Y2NiCu (space group Amm2), (0 0 1) facet, outermost layer Y, subsurface Ni and, on the other side, outermost layer Y, subsurface Cu / r²SCAN / mean surface excess energy per unit area 0.97 J m⁻² / directionally averaged mean tensile surface stress f 1.1 N/m
ordered Hg0.5Zn0.5Se (space group I-42d), vacant zinc site (Vac_{Zn}), optimal growth conditions for forming the defect / r²SCAN+rVV10 with HSE06 band edges / formation energy ΔEf with the Fermi level at the center of the bandgap 1.23 eV